Computed values

At the TASK level, Ti2TaNbNi2Al10 (I4/mmm, No. 139) shows a density of states within about 0.4 eV of the Fermi level of 0.544 states/eV per atom, a spin polarisation near the Fermi level of 2.60 % and a largest spin moment on one atom of 1.002 μB. According to GGA-PBEsol, Y2Li2In (P4/mbm, No. 127) (keeping the Y2Cu2In lattice) has a density of states within about 0.2 eV of the Fermi level of 1.234 states/eV per atom.